CeInTe<sub>2</sub> [R-3m] by r2SCAN+rVV10 → Ce spin moment magnitude (with SOC) 1.05 μ_B